Computed values

* BaCdGaGe2 (I-4m2, #119): AM05 theoretical band-gap energy 0.0 eV
* CuCN (copper(I) cyanide) (P6mm, #183), cell parameters taken from AuCN: evGW0@r2SCAN theoretical band-gap energy 2.5 eV
* Cu4KNb2S8Tl (Pm, #6): PBE0 theoretical band-gap energy 3.3 eV
* Al2AsGaN2 (I-4m2, #119): DFT (LDA) theoretical band-gap energy 0.0 eV